First-principles data

compound, space group, system, theory, result, lab value
K3Cu5Te4, #164, -, HSE06+D3, heat of formation -0.48 eV per atom, -
Ba2NiThO6, P63/mmc, -, r2SCAN meta-GGA, volume per atom 15.3 Å³/atom, -
Nb8C, C2/m, no spin, r2SCAN meta-GGA, heat of formation -0.17 eV per atom, -
BiWO4, #14, -, r2SCAN+U, largest atom-resolved magnetic moment 0.38 μB; Js 0.14 T; ferromagnetic stabilization energy relative to the lowest competing magnetic order 1 meV per magnetic atom, -
Ta3CoB4, #11, -, r2SCAN meta-GGA, net magnetic moment μ 0.00 μB/atom, -
Cs3BiTe3, #198, "light: 520, lifetime: 1, gap: HSE06, bands: semilocal", AMSET (on r2SCAN's bands), μe in the photovoltaic cell 1.0 cm2/V·s; hole mobility (μh) of the cell's absorber 1.2 cm2/V·s, -
TmWO3(PO4), #6, -, r2SCAN+rVV10, volume per atom 14.0 Å³/atom, -
Zr5B3, #63, -, r2SCAN meta-GGA, volume per atom 16.0 Å³/atom, -
LiLaGe, #189, non-spin-polarized, r2SCAN meta-GGA, volume per atom 23.9 Å³/atom, -
NaMoO2, #12, -, HSE06 hybrid DFT, volume per atom 10.9 Å³/atom, -
zinc-blende CoO, -, -, r2SCAN meta-GGA, shear elastic modulus 37 GPa; elastic modulus 103 GPa, "CoO (Fm-3m): shear modulus = 70 GPa; CoO (cubic, Fm-3m): Young's modulus = 186 GPa (polycrystal, 293 K, isotropic average from single-crystal data)"
MgVO2, R-3m, -, HSE06 hybrid DFT, computed energy band gap 3.18 eV, -